Computed values

bare m-ZrO2(-111) surface, C atom (bonded to 3 H and C; one of 2 alike) of intact adsorbed acetone, adsorption density 0.75 nm⁻² by HSE06 ΔSCF on r2SCAN+rVV10 geometries (remark: its lab check passed, but had no case like this; a bond of the surface opens) → binding energy Eb of the carbon 1s level with respect to the vacuum level of the surface without adsorbates (calibrated to one measured line) 289.45 eV
In-Ga-O in the amorphous phase (In:Ga at. ratio 1:2), O atom (bonded to 1 In and 2 Ga; 3.69 Å from the defect) at interstitial H (charge -1; as a hydroxyl; nearest metals Ga at 2.3 Å, Ga at 2.4 Å, Ga at 2.6 Å, Ga at 3.0 Å and In at 3.3 Å) by DFT (r2SCAN) (remark: such values missed their lab check; a learned potential made the glass; metals trap two of the electrons, and in HSE06 such forms are almost never as stable as charge +1) → ¹⁷O quadrupolar coupling constant C_Q 4.81 MHz, quadrupole asymmetry parameter η 0.16
exchange reaction C2H2O4 + [MoO2(C2H2O4)(C2O4)(OH)]⁻ ⇌ H2O + [MoO2(C2HO4)(C2H2O4)(C2O4)]⁻ in aq. solution, ligand, in any protonation state: oxalate by ωB97M-V/SMD//B3LYP-D4 with no outer waters (remark: not checked against measurements, and ωB97M-V/SMD's mean absolute error on binding constants is 9.3 log units) → decadic logarithm of Keq at 25 °C -2.5, standard free energy of reaction (ΔG°_r, 25 °C) 14.0 kJ mol⁻¹
silicon–silicon bond cleavage of SiH3–SiH3 by F⁻ in water, modelling silicon, 1 extra explicit H2O, 1 M etchant, associative mechanism by ωB97M-V/SMD//B3LYP-D4 (remark: this method missed its lab check; no saddle was found, so a constrained structure stands in for it; with so few waters the separated reactants lie too high, so the etchant seems too reactive) → electronic energy of the second transition state (Si–Si bond breaking) with respect to the isolated reactants 10.0 kJ mol⁻¹, ΔEel(TS3, Si–O formation) vs. separated reactants 14.1 kJ mol⁻¹
amorphous SiO2 with a surface OH concentration of 4.1 per nm², reaction O-H* + O-TiBr3* → (O)2TiBr2* + HBr (later ligand exchange; following O-H* + TiBr4 → O-TiBr3* + HBr; the grafted Ti is bonded to one O and one OH of the surface), 1.45 nm² surface cell by transition-state theory on HSE06-D3(BJ)//r2SCAN+rVV10 (remark: r2SCAN+rVV10 missed its lab check on barriers; one patch of a glass that a learned potential made) → log10 of the rate constant in s⁻¹ at 100 °C 4.3, log10 of the rate constant in s⁻¹ at 200 °C 5.9, log10 of the rate constant in s⁻¹ at 300 °C 7.0, log10 of the rate constant in s⁻¹ at 400 °C 7.7
In-Ga-Zn oxide (amorphous, 4:1:1 metal atomic ratio), O atom (neighbours In at 2.18 Å (which has 5 O), In at 2.26 Å (5 O), In at 2.31 Å (6 O), In at 2.35 Å (5 O); 2.15 Å from the defect) at an O vacancy (charge +2; the missing O was bonded to 2 In and 1 Zn; nearest metals Zn at 1.9 Å, In at 1.9 Å, In at 2.3 Å, In at 3.1 Å and In at 3.2 Å) by LAK ΔSCF on r2SCAN geometries (remark: not checked against measurements; a learned potential made the glass; without the cell's charged background, about 0.2 eV higher per unit of positive charge) → oxygen 1s core-level binding energy minus its mean value in the film without defects -0.16 eV
wurtzite GaN in P63mc, As on N's site next to Be on Ga's site, charge 0, spin 1/2, about Cs symmetry, nucleus: Ga with 4 N at 1.97 to 1.98 Å, 3.14 Å from the atom with the most spin by r2SCAN on HSE06 geometries → ⁶⁹Ga quadrupole coupling constant 7.23 MHz, spin-up minus spin-down electron count in the atom's Voronoi cell -0.001 electrons
monoclinic Ga2O3, pair made of a Cl atom occupying an O lattice site and a Ca atom occupying a Ga lattice site, charge +1, spin 1/2, on the O site with 3 Ga at a mean 1.91 Å and the Ga site with 6 O at a mean 2.00 Å, about C1 symmetry, nucleus: O with 2 Ga at 1.91 to 2.07 Å and 1 Ca at 2.36 Å, with the most spin by hybrid DFT (HSE06) → l = 1 component of the spin population in the atom's PAW sphere 0.692 electrons
ferroelectric orthorhombic HfO2, pair made of a Zr atom occupying a Hf lattice site and a Ti atom occupying a Hf lattice site, charge -2, spin 1, about C1 symmetry, nucleus: Ti with 7 O at 2.15 to 2.40 Å, part of the defect and with the most spin by r2SCAN on HSE06 geometries (remark: the electron may be partly the host's own) → spin-up minus spin-down electron count in the atom's Voronoi cell 1.570 electrons
a parallel bilayer of GaSe-type AlS in AbbA BccB stacking, sites lettered from the bottom, anions in capitals by rev-vdW-DF2 with spin-orbit coupling (remark: not checked against measurements) → site-averaged interlayer electrostatic potential difference φ_upper − φ_lower 8.2 mV
(2×1)-reconstructed Ge(100) carrying one H on every dimer atom, etch step (*Ge)2GeI2 + I(g) → (*Ge)GeI3 + *Ge• (I• breaking the Ge-Ge back bond; once the site has reacted with 1 HI), 1.28 nm² surface cell by RPBE//r2SCAN+rVV10 (remark: r2SCAN+rVV10 missed its lab check on barriers; a structure isn't fully relaxed; its electronic state is in doubt; semilocal DFT tends to lower or remove radicals' barriers; the saddle may be that of another motion; without the halogen atom's spin-orbit coupling) → ETS relative to the separated reactants -0.14 eV
O_i point defect near the interface of a-Hf0.5Zr0.5O2 on a-SiO2, z = 1.2 Å into a-Hf0.5Zr0.5O2 (z = 0 at interface 1), nearest bonded atoms 3 Zr at q = +1 and 3 Zr at q = -2 by HISS (remark: one site in one model; includes a wider rearrangement of the stack; the defect moves or rebonds away from this site; not converged with the cell's size; the same calculation in HSE06 missed its lab check) → U_eff (q = 0) 1.81 eV, U_eff (q = -1) -0.67 eV
uncovered (111) face of copper, band of the bend of CH bonded to two C and Cu (mixed with the bend of CH bonded to two C; the 2nd highest in wavenumber of 8 such; one mode per cell) at the reacting site after the step RuCp2 → Ru(C5H5)* + C5H5*, cell area 0.9 nm² by r2SCAN+rVV10 (remark: such values missed their lab check in r2SCAN+rVV10; the product may have lower forms) → harmonic vibrational frequency 1257 1/cm, harmonic frequency with H replaced by D 984 1/cm
In-Zn-O in the amorphous phase (In:Zn at. ratio 5:1), O atom (bonded to 4 In; 3.22 Å from the defect) at an O vacancy (charge +2; the missing O was bonded to 3 In; nearest metals In at 2.3 Å, In at 2.5 Å, In at 3.2 Å, In at 3.6 Å and In at 3.7 Å) by LAK on r2SCAN geometries (remark: such values missed their lab check; a learned potential made the glass; includes a lasting rearrangement of the glass) → ¹⁷O quadrupolar coupling constant C_Q 1.90 MHz
2H-MoSe2, Ir atom occupying a Mo lattice site by hybrid DFT (HSE06) (remark: spin-orbit coupling matters here, and is left out; less sure for a partly filled d or f shell; a lower state may be missing) → transition level ε(0/1+) measured from the VBM 0.54 eV, donor ionization energy (0/1+) 0.87 eV, acceptor ionization energy (1−/0) 1.15 eV, transition level ε(1−/0) measured down from the CBM 0.27 eV
H interstitial in amorphous Ga-Zn-O (Ga:Zn = 2:1), 3-site average, 2 Ga around the site by hybrid DFT (HSE06) (remark: a learned potential made the glass; not checked against measurements) → smallest single-jump barrier for metal-bonded H to form a hydroxyl group, charge state -1 1.12 eV
reaction 1/2 [ScBr3]2(g) + 15/2 SiH2I2(g) → ScSi(s) + 5 SiHI3(g) + 3/2 SiBr2(g) + 5 H2(g) by CCSD(T) with measured sublimation enthalpies and rev-vdW-DF2's formation energy of the solid → enthalpy of reaction at 298 K 3.41 eV
In-Ga-O in the amorphous phase (In:Ga at. ratio 3:1), Ga atom (bonded to 4 O; 3.80 Å from the defect) at an O vacancy holding one H (charge +1; as H on metal; the missing O was bonded to 2 In and 2 Ga; nearest metals Ga at 1.9 Å, In at 2.3 Å, Ga at 2.4 Å, In at 2.5 Å and Ga at 3.4 Å) by DFT (r2SCAN) (remark: not checked against measurements; a learned potential made the glass; the structure isn't a minimum in HSE06; includes a lasting rearrangement of the glass; without the cell's charged background, about 0.2 eV higher per unit of positive charge; with the core hole its sign may differ) → ΔEB(Ga 1s, initial state) with respect to the pristine-film Ga average -0.28 eV, initial-state chemical shift of the Ga 1s XPS binding energy from the same atom's defect-free value 0.02 eV
surface reaction Al(Me-amd)Cl2* ⟶ AlCl2* + Me-amd* on an Al-terminated Ni2Al3(10-11) slab, Me-amd: N,N'-dimethylacetamidinate by RPBE//rev-vdW-DF2 (remark: the barrier may be far too high, as the path may not begin at the reactant's lowest pose) → Ea from the adsorbed reactant 0.09 eV, transition-state energy relative to the gas-phase reactant -0.68 eV
gaseous MnCp(CO)(N2)⁺, sextet, cation of: carbonyl(cyclopentadienyl)(dinitrogen)manganese by r2SCAN-D4//ωB97X-D3(BJ) (remark: a ground state's spin is unsure) → E_elec(S = 3/2) − E_elec(S = 5/2) -0.27 eV
Ga-Zn-O in the amorphous phase (Ga:Zn at. ratio 1:1), H atom (neighbours Ga at 1.55 Å (which has 4 O), Zn at 2.11 Å (4 O); nearest O at 2.28 and 2.48 Å) at interstitial H (charge -1; as H on metal; nearest metals Ga at 1.5 Å, Zn at 2.1 Å, Ga at 2.7 Å, Zn at 2.9 Å and Ga at 3.1 Å) by LAK on r2SCAN geometries (remark: such values missed their lab check, which had only other elements; a learned potential made the glass; usually not the lowest form at this charge; includes a lasting rearrangement of the glass) → C_Q(²H) 0.091 MHz, quadrupole asymmetry parameter η 0.05
SiC in P63mc, F interstitial at the Si-core 90° basal Shockley partial dislocation, 4H polytype, Burgers vector 1/3⟨1-100⟩, line along ⟨11-20⟩, glide plane (0001), core structure: glide set, with the double-period reconstruction, one defect per 12.3 Å of line by HSE06 on r2SCAN geometries (remark: the same calculation in r2SCAN missed its lab check in Si) → segregation energy to the dislocation with EF at VBM + 0.6 eV, sign chosen so that positive means attraction 4.04 eV, segregation energy to the dislocation with EF at VBM + 2.91 eV, sign chosen so that positive means attraction 1.81 eV
zinc-blende GaP in F-43m, pair made of a vacant Ga site and an O atom occupying a P lattice site, charge -1, spin 1/2, about C1 symmetry, nucleus: P with 4 Ga at 2.36 to 2.41 Å, 3.97 Å from the atom with the most spin by hybrid DFT (HSE06) (remark: the isotropic part lacks core polarization) → isotropic ³¹P hyperfine coupling constant 36.5 MHz, b(³¹P) (A∥ = a + 2b) 15.9 MHz
clean Ir(111) single-crystal surface, ordered monolayer of the phosphonic acid C11H25O4P (R-PO(OH)2 → RPO3H* + ½ H2, R = 11-hydroxyundecyl), 2-molecule cell, 4.49 molecules/nm² by rev-vdW-DF2 (remark: this kind of calculation missed its lab check; such tilts were far too large) → average chain tilt angle with respect to the surface normal 36 degrees